First-principles data

At the RPBE level, rhombohedral Ta<sub>3</sub>Nb<sub>3</sub>HgSn (R3) shows a density of states within about 0.4 eV of the Fermi level of 1.175 states/eV per atom.
According to PBE, rhombohedral InAlSb<sub>2</sub> (11-20) (R3m) (slab thickness = 11.2 Å) has an electron affinity of 3.9 eV.